DFT results

Q: What does r²SCAN give for Ga1 Lu1 O3 (R32)?
A: The reciprocal of the direction-averaged inverse hole effective mass is 2.054 m_0.

Task: estimate the GGA-PBEsol result for Mg2SnGeO6 (R3).
Answer: reciprocal of the direction-averaged inverse hole effective mass 1.868 m_0, isotropic shear modulus μ (Hill approximation) 87.86 GPa, Young's modulus E in the Hill approximation 223.2 GPa, highest phonon frequency at q = 0 for the cell used in the calculation 649.9 1/cm, energy of mixing ΔE_mix (reference states: MgGeO₃ and MgSnO₃, both in space group R3̄) 11.15 meV/atom and Voigt-Reuss-Hill Poisson ratio ν_VRH 0.270

Q: What does r²SCAN give for ordered ZnS₀.₂Te₀.₈ (Imm2)?
A: The reciprocal of the direction-averaged inverse hole effective mass is 0.380 m_0.

Task: estimate the r2SCAN+SOC result for Ba1 Bi1 Br1 Mg1 (R3̄m).
Answer: reciprocal of the direction-averaged inverse hole effective mass 0.248 m_0

Task: estimate the r2SCAN+D4 result for ordered AlP₀.₂₅As₀.₇₅ (P4̄m2).
Answer: reciprocal of the direction-averaged inverse hole effective mass 0.290 m_0

Q: What does SCAN+rVV10 give for S2 Se1 Sn4 Te1 (Pm)?
A: The reciprocal of the direction-averaged inverse hole effective mass is 0.334 m_0.

Task: estimate the r²SCAN result for In3GaTeS3 (Pm).
Answer: reciprocal of the direction-averaged inverse hole effective mass 1.806 m_0

Task: estimate the vdW-DF-C09 result for lithium gallium selenide (P4̄m2) (remark: doubtful).
Answer: reciprocal of the direction-averaged inverse hole effective mass 0.453 m_0

Q: What does GGA-PBEsol give for Ba2 La2 O2 S2 Se1 (C2/m) (remark: doubtful: two programs disagree under PBEsol)?
A: The reciprocal of the direction-averaged inverse hole effective mass is 1.825 m_0.

Task: estimate the HSE result for Na2 Ni1 Pd2 Se4 (Fmmm).
Answer: reciprocal of the direction-averaged inverse hole effective mass 0.895 m_0 and energy of mixing ΔE_mix (reference states: Na₂Pd₃Se₄ and Na₂Ni₃Se₄, both in space group Fmmm) -1.030 meV/atom

Q: What does mBJ give for ZnAl2SnN4 (I-4)?
A: The reciprocal of the direction-averaged inverse hole effective mass is 0.806 m_0.

Q: What does r²SCAN give for Ba1 Mg1 O6 Sr1 Te1 (Cm) (remark: doubtful)?
A: The reciprocal of the direction-averaged inverse hole effective mass is 1.208 m_0.

Q: What does LDA+U give for ordered Cd₀.₁₂₅Zn₀.₈₇₅Te (P3m1)?
A: The reciprocal of the direction-averaged inverse hole effective mass is 0.320 m_0.

Task: estimate the rMS-RPBEl result for ordered Fr₂Se₀.₅S₂.₅ (Cm) (remark: doubtful).
Answer: reciprocal of the direction-averaged inverse hole effective mass 6.335 m_0

Task: estimate the r²SCAN result for Cs2 F6 Li3 Na1 (C2) (remark: doubtful).
Answer: reciprocal of the direction-averaged inverse hole effective mass 1.807 m_0

Task: estimate the r2SCAN+D3(BJ)-ATM result for Br1 K2 O6 Y1 (Fm3̄m) (remark: doubtful).
Answer: reciprocal of the direction-averaged inverse hole effective mass 1.881 m_0

Task: estimate the TASK result for Cd3 Pb1 S2 Te2 (P3m1).
Answer: reciprocal of the direction-averaged inverse hole effective mass 0.413 m_0

Q: What does mTASK give for Al1 Ga1 O4 Pb1 (P4/nbm)?
A: The reciprocal of the direction-averaged inverse hole effective mass is 0.898 m_0.

Q: What does GGA-PBEsol give for Cd1 Mg2 O2 S1 (Cm) (remark: doubtful)?
A: The reciprocal of the direction-averaged inverse hole effective mass is 0.515 m_0.

Task: estimate the r²SCAN result for TlGa3Al2As6 (P3m1) (remark: doubtful: the gap is so narrow that the bands may be inverted).
Answer: reciprocal of the direction-averaged inverse hole effective mass 0.119 m_0

Task: estimate the r2SCAN-L result for Ga3Al5As4P4 (R3m).
Answer: reciprocal of the direction-averaged inverse hole effective mass 0.288 m_0

Task: estimate the AM05 result for Al1 Ca1 Nb1 O6 Sr1 (F4̄3m).
Answer: reciprocal of the direction-averaged inverse hole effective mass 1.137 m_0, isotropic shear modulus μ (Hill approximation) 109.1 GPa, Young's modulus E in the Hill approximation 272.1 GPa, highest phonon frequency at q = 0 for the cell used in the calculation 858.9 1/cm, Voigt-Reuss-Hill Poisson ratio ν_VRH 0.247 and longitudinal wave speed c_L in a polycrystal 8.094 km/s

Task: estimate the GGA-PBEsol result for Cu1 O1 S1 Y1 (R3̄m).
Answer: reciprocal of the direction-averaged inverse hole effective mass 0.740 m_0, isotropic shear modulus μ (Hill approximation) 56.33 GPa, Young's modulus E in the Hill approximation 147.0 GPa, elastic tensor component C11 205.7 GPa and elastic tensor component C12 99.07 GPa

Task: estimate the HSE result for Ca3SiO5 (P-43m) (remark: doubtful).
Answer: reciprocal of the direction-averaged inverse hole effective mass 2.288 m_0